First-principles data

Cr$_{2}$Tl(100) surface (I4/mmm), 7.6-Å-thick slab | PBE (remark: doubtful) | WF: 3.95 eV